Simulation summary

karrooite (magnesium dititanate) was studied in BEEF-vdW, where its ΔH$_{f}$ equals -3.02 eV per atom. Experiment gives MgTi2O5 (Cmcm) a formation enthalpy of -2509.3 kJ/mol (298 K, solution calorimetry).